Computed values

Task: estimate the DFT (PBEsol) result for AlGa₂In₃N₆ (Cm).
Answer: energy of mixing from Ga5AlN6 and In5AlN6 in the P31m structure 6.021 meV/atom and hole mass (harmonic mean over directions) 0.320 m_e